Calculated properties

Formula	Space group	Method	Result
TlPuVO6	C2	r²SCAN+U	electrons per atom (filled shells, Tl 6s) 1.9; band centre from the valence band top (filled shells, Tl 6s) -2.16 eV; electrons per atom (filled shells, Tl 6p) 0.4; band centre from the valence band top (filled shells, Tl 6p) -2.66 eV; electrons per atom (filled shells, Pu 6d) 1.5; band centre from the valence band top (filled shells, Pu 6d) -3.61 eV
orthorhombic La3Y3Si4	Amm2	r²SCAN	electrons per atom (filled shells, La 5d) 2.4; band centre from the Fermi level (filled shells, La 5d) -1.57 eV; electrons per atom (filled shells, La 4f) 0.1; band centre from the Fermi level (filled shells, La 4f) -1.21 eV; electrons per atom (filled shells, Y 4d) 2.0; band centre from the Fermi level (filled shells, Y 4d) -1.81 eV
triclinic WSe6AtCl6	P-1	r²SCAN+rVV10	electrons per atom (filled shells, W 5d) 4.2; electrons per atom (filled shells, Se 4p) 4.0; band centre from the valence band top (filled shells, Se 4p) -3.62 eV; electrons per atom (filled shells, At 6p) 4.8; band centre from the valence band top (filled shells, At 6p) -2.20 eV; electrons per atom (filled shells, Cl 3p) 5.3
tetragonal MgP	P42/mnm	r²SCAN	electrons per atom (filled shells, P 3p) 4.5; band centre from the valence band top (filled shells, P 3p) -2.80 eV
monoclinic LiLuW2O8	P2/c	r²SCAN	electrons per atom (filled shells, O 2p) 4.9; band centre from the valence band top (filled shells, O 2p) -2.21 eV
cubic Ni3TiTe4	P-43m	r²SCAN	electrons per atom (filled shells, Ni 3d) 8.9; band centre from the Fermi level (filled shells, Ni 3d) -1.71 eV; electrons per atom (filled shells, Ti 3d) 3.0; band centre from the Fermi level (filled shells, Ti 3d) -1.94 eV; electrons per atom (filled shells, Te 5s) 1.8; band centre from the Fermi level (filled shells, Te 5s) -11.64 eV
orthorhombic CsGeON	Pca21	r²SCAN	electrons per atom (filled shells, Cs 5p) 5.9; band centre from the valence band top (filled shells, Cs 5p) -7.59 eV; electrons per atom (filled shells, Ge 4s) 0.7; band centre from the valence band top (filled shells, Ge 4s) -8.17 eV; electrons per atom (filled shells, Ge 4p) 1.2; band centre from the valence band top (filled shells, Ge 4p) -3.87 eV
monoclinic Sn2OF2	P21/m	r²SCAN+rVV10	electrons per atom (filled shells, F 2p) 5.6; band centre from the valence band top (filled shells, F 2p) -5.55 eV
orthorhombic Li3AuI4	Pmn21	r²SCAN+rVV10	electrons per atom (filled shells, Au 5d) 9.9; band centre from the valence band top (filled shells, Au 5d) -2.07 eV; electrons per atom (filled shells, I 5p) 5.6; band centre from the valence band top (filled shells, I 5p) -2.04 eV
monoclinic LaYMn2Si4	Pm	r²SCAN	electrons per atom (filled shells, Mn 3d) 5.8; band centre from the Fermi level (filled shells, Mn 3d) -2.52 eV; electrons per atom (filled shells, Si 3p) 3.0; band centre from the Fermi level (filled shells, Si 3p) -3.58 eV
monoclinic PbSnCl4	P21/c	r²SCAN+rVV10	electrons per atom (filled shells, Pb 6s) 2.0; band centre from the valence band top (filled shells, Pb 6s) -6.86 eV; electrons per atom (filled shells, Pb 6p) 1.2; electrons per atom (filled shells, Sn 5s) 1.9; band centre from the valence band top (filled shells, Sn 5s) -4.77 eV; electrons per atom (filled shells, Sn 5p) 1.3
tetragonal CsRb2CoCl5	I4/mcm	r²SCAN+U+rVV10	electrons per atom (filled shells, Cs 5p) 6.0; band centre from the valence band top (filled shells, Cs 5p) -6.15 eV; electrons per atom (filled shells, Rb 4p) 6.0; band centre from the valence band top (filled shells, Rb 4p) -8.80 eV; electrons per atom (filled shells, Co 3d) 7.2; band centre from the valence band top (filled shells, Co 3d) -2.85 eV